Computed values

Formula  Space group  Case  Method  Remark  Result
HfO2  P42/nmc  vanadium (V, which isn't a vacancy) on Hf's site  DFT-HSE06  a charge may not be stable; this method missed its lab check on levels  luminescence band width at 300 K for capture of an electron by the defect with charge 0 0.84 eV
α-cristobalite SiO2(101) with 4.9 single silanols per nm²  -  loss peak (mostly the O-H stretch of weakly hydrogen-bonded OH bonded to Si; the lower in wavenumber of 2 such) in the infrared difference spectrum (after less before, reacting groups only, field normal to the surface, 20 cm-1 line width) of the step O-H* + SiMe3Cl → O-SiMe2Cl* + CH4, 1.6 nm² cell  r2SCAN+rVV10  not checked against measurements; the product may have lower forms  magnitude of the negative IR difference peak per cell, as the intensity of one line of equal height 24 km/mol